Within DFT-PBE, NaTlSb2Se4 in C2/m, #12 (+1% uniaxial strain along [001]) is found to have a ΔE vs. the undeformed cell of 0.358 meV atom⁻¹ and a σ (uniaxial, tension positive) of 0.397 GPa.
ordered Mg0.25Zn0.75S in Pm, #6 (+2.4% uniaxial strain along [010], other dimensions held) was studied in PET-OMat-S (machine-learned potential), where its ΔE vs. the undeformed cell equals 3.659 meV atom⁻¹ and its σ (uniaxial, tension positive) equals 2.307 GPa.